Calculated properties

V4Mn3Fe in Pmmm, No. 47
functional: r2SCAN
avg. Bader charge (V): 0.63 e
avg. Bader charge (Mn): -0.57 e
avg. Bader charge (Fe): -0.81 e

Sc2HfNb3N6 in C2/m, No. 12
functional: r2SCAN
N 2p orbital occupancy per atom: 4.1
E_F-referenced center of mass of the occupied N 2p partial DOS: -5.51 eV

La4AgAu3 in Pmm2, No. 25
functional: r2SCAN
stiffness coefficient c44: 26.2 GPa
stiffness coefficient c55: 2.9 GPa
stiffness coefficient c66: 26.3 GPa

Mg5MnSb4 in P3m1
functional: r2SCAN+rVV10
bulk modulus: 48 GPa

PtICl3 in C2/m, No. 12
functional: r2SCAN + SOC
valence-band spin splitting: 0.00 meV
linear-in-k valence-band spin-splitting parameter: 0.00 eV Å
conduction-band spin splitting Δ_c: 0.00 meV
coefficient α of the linear-in-k spin splitting in the conduction band: 0.00 eV Å

LaY5Al3 in P-62m, No. 189
functional: r2SCAN
logarithmic volume derivative of the magnetic moment: 0.77
incompressibility K: 53.1 GPa

Ni9Ga2Te in P4/mmm
functional: r2SCAN
density of states at the Fermi level with spin-orbit coupling: 0.63 per eV per atom

strontium monotelluride (SrTe) in P6_3/mmc, No. 194
functional: r2SCAN+rVV10 shifted to the HSE06 gap
static refractive index n(0): 2.31
ε_∞: 5.34
refractive index at 589 nm: 2.47
Δn (long-wavelength limit): 0.032
optical birefringence at 589 nm: 0.026
Abbe's number: 10
expt.: SrTe (Fm-3m): refractive index = 2.367 (at 656 nm)

K2PdS2 in Immm
functional: r2SCAN
band-gap shift per unit pressure: 23.2 meV/GPa
computed band-gap deformation potential dE_g/d ln V: -0.85 eV
computed volume deformation potential of the minimum direct band gap: -1.07 eV
incompressibility K: 36.4 GPa

Y2MgPd3Al4 in P-4m2, No. 115
functional: r2SCAN
plasma frequency: 5.02 eV
rms Fermi velocity ⟨v_F²⟩^(1/2): 5.31 ×10⁵ m/s
ρ·λ: 11.1 ×10⁻¹⁶ Ω m²
lowest free-carrier plasma energy: 2.92 eV
plasma frequency along the direction where it is highest: 5.80 eV
electrical resistivity times electron mean free path (ρ·λ) for transport along the best axis: 8.33 ×10⁻¹⁶ Ω m²

SrAcNpN4 in I4mm
functional: r2SCAN
electric field gradient V_zz at Sr: -4.36 ×10²¹ V/m²
strontium electric field gradient (EFG) asymmetry parameter: 0.00
abs(C_Q) for Sr: 32.1 MHz
highest pure quadrupole resonance frequency of strontium: 5.36 MHz
electric field gradient V_zz at Ac: -23.6 ×10²¹ V/m²
actinium electric field gradient (EFG) asymmetry parameter: 0.00

Ba4SrBr10 in I4/m
functional: r2SCAN+rVV10
distance to the convex hull: 28 meV per atom
cohesive energy: 4.22 eV atom⁻¹
mass per unit volume: 4.34 g/cm3

C18H22Cl4N10O3Re2 in C2/m, No. 12
functional: r2SCAN+rVV10
effective mass of electrons: 31.00 m_e

CuMnPu2O8 in Cmmm
functional: r2SCAN+U
magnitude of the Cu spin magnetic moment with spin-orbit coupling: 0.72 μB
magnitude of the Mn spin magnetic moment with spin-orbit coupling: 2.84 μB
magnitude of the Pu spin magnetic moment with spin-orbit coupling: 2.64 μB
total spin magnetic moment with spin-orbit coupling: 7.73 μB per formula unit

CaTcO4Br in C2/m, No. 12
functional: HSE06
computed energy band gap: 2.71 eV

K3Sc3ZrTe8 in R-3m
functional: r2SCAN+rVV10
avg. Bader charge (K): 0.79 e
avg. Bader charge (Sc): 1.71 e
avg. Bader charge (Zr): 1.86 e
avg. Bader charge (Te): -1.17 e

C3H7NO2S in P21/c
functional: r2SCAN+rVV10
abs(C_Q) for S: 42.6 MHz
highest pure quadrupole resonance frequency of sulfur: 22.6 MHz

Y3RuRh2 in Cmmm, No. 65
functional: r2SCAN
width of the hyperbolic region: 0.00 eV
mean ε2 over 800–2500 nm (interband only, no Drude term): 32

La2Ni4P3 in I-4m2, No. 119
functional: r2SCAN
real part of the dielectric function at 633 nm: 3.5
imaginary part of the dielectric function at 633 nm: 18

RuRh4Ga5 in P4/mmm
functional: r2SCAN
bulk modulus: 213 GPa

CaPt4Bi in F-43m
functional: r2SCAN
computed band gap including spin-orbit coupling: 0.00 eV

K2MnPO3F4 in P2_1/c, No. 14
functional: r2SCAN+U
bulk-to-shear modulus ratio: 2.56
longitudinal speed of sound: 4.18 km/s
transverse acoustic velocity: 2.12 km/s
mean sound velocity v_m: 2.37 km/s
Θ_D: 283 K
minimum lattice thermal conductivity: 0.75 W/mK

U3Pd3Sb4 in I-43d
functional: r2SCAN
electric field gradient V_zz at Sb: -14.3 ×10²¹ V/m²
antimony electric field gradient (EFG) asymmetry parameter: 0.15
abs(C_Q) for Sb: 188 MHz
highest pure quadrupole resonance frequency of antimony: 56.1 MHz

K3Be2PaO6 in P-3m1
functional: HSE06
computed min. direct gap: 4.48 eV
computed band gap including spin-orbit coupling: 4.48 eV
computed minimum direct band gap with spin-orbit coupling: 4.48 eV

K2MoO3(C2O4)·H2O in P2_1/c, No. 14
functional: r2SCAN+U+rVV10 shifted to the HSE06 gap
RI at 589 nm (23° from the c axis): 1.71
n (E ∥ b, λ = 589 nm): 1.77
principal refractive index at 589 nm (27° from a): 1.83

La5Ir2Pt in Cmcm, No. 63
functional: r2SCAN
plasma frequency: 2.26 eV
rms Fermi velocity ⟨v_F²⟩^(1/2): 3.31 ×10⁵ m/s
ρ·λ: 34.2 ×10⁻¹⁶ Ω m²
lowest free-carrier plasma energy: 1.59 eV
plasma frequency along the direction where it is highest: 2.73 eV
electrical resistivity times electron mean free path (ρ·λ) for transport along the best axis: 25.7 ×10⁻¹⁶ Ω m²

Ag2GaSn in P21/m
functional: r2SCAN
ρ × λ (worst axis): 15.9 ×10⁻¹⁶ Ω m²

LiTlMoBr6 in P-3
functional: r2SCAN+U+rVV10
magnitude of the Mo spin magnetic moment with spin-orbit coupling: 2.23 μB

La8Co3Au2 in C2/m, No. 12
functional: r2SCAN
ρ × λ (worst axis): 36.2 ×10⁻¹⁶ Ω m²

La3Co4Ga4 in I-43m
functional: r2SCAN
minimum cobalt–gallium bond distance d_min: 2.38 Å
minimum lanthanum–gallium bond distance d_min: 3.09 Å

Ra3Rh(CN)3 in P6_3/m, No. 176
functional: r2SCAN
average Bader volume of Ra: 32.5 Å3
average Bader volume of Rh: 29.6 Å3
average Bader volume of C: 11.2 Å3
average Bader volume of N: 21.0 Å3

KCaNiCl6 in C2
functional: r2SCAN+U+rVV10
distance to the convex hull: 136 meV per atom
mass per unit volume: 2.35 g/cm3